Compound & Space group & Case & Functional & Remark & Result \\
\hline
amorphous SiO$_2$ with 4.1×10¹⁴ OH/cm² & - & reaction WF6 → WF5* + F* at a full inhibitor layer of acetic acid (bound by AcOH + OH* → C2H3O2* + H2O; 3.4 per nm²), less one molecule per cell,, in-plane cell area 1.45 nm², pressure of the gas 10 Pa & transition-state theory on r²SCAN+rVV10 & not checked against measurements; one patch of a glass that a learned potential made; the slab has a lower form; with estimated vibrations & log10 of the frequency factor for reaction of the adsorbed molecule in s⁻¹ at 400 °C 10.6; lg(k/s⁻¹) for the reaction starting from the adsorbed state, 400 °C 1.9 \\
low-density non-crystalline InGaZnO$_4$ (mass density 5.24 g/cm³) & - & In atom (bonded to 4 O; 2.85 Å from the defect) at interstitial H (charge -1; as a hydroxyl; nearest metals Zn at 2.5 Å, In at 2.7 Å, In at 2.9 Å, Zn at 3.0 Å and In at 3.4 Å) & r2SCAN meta-GGA & such values missed their lab check, which had only other elements; a learned potential made the glass; the structure isn't a minimum in HSE06; it may ionize in a larger cell; metals trap two of the electrons, and in HSE06 such forms are almost never as stable as charge +1; the sign means little, as η is near 1 & ¹¹⁵In quadrupolar coupling constant C_Q -206 MHz; asymmetry parameter η of the electric field gradient tensor 0.99 \\
a single Rh adatom on Si(111), with one Cl on each top Si atom & - & - & r²SCAN+rVV10 & this method missed its lab check on metal adatoms; may depend on the cell and k-mesh; one such structure, met by chance & adsorption energy from the free atom, once it has entered or rearranged the surface -4.758 eV \\
monoclinic HfO$_2$ & P2$_1$/c, #14 & Li in an interstitial position (Li$_{\mathrm{i}}$), total magnetic moment 0 μB for q = +1 and 1 μB for q = 0 & DD-r²SCAN & one charge is never the lowest (negative U); such values missed their lab check & vertical optical ionization energy, electron to the conduction band, initial charge state 0 1.73 eV \\